Simulation summary

DFT-PBE run on ordered Mg0.5Cd0.5Al2O4 (F-43m, no. 216) finished: cell volume per atom = 10.3 Å³ per atom
DFT-PBEsol run on Au3Ag4In5 (Cm), -2.25% biaxial strain in the (010) plane finished: cell volume per atom = 19.2 Å³ per atom
DFT-PBE run on NaBaZrBiO6 (P42/mmc, no. 131) finished: cell volume per atom = 14.9 Å³ per atom
DFT-PBE run on ordered Ge0.75Si0.25 (R3m, no. 160) finished: cell volume per atom = 22.8 Å³ per atom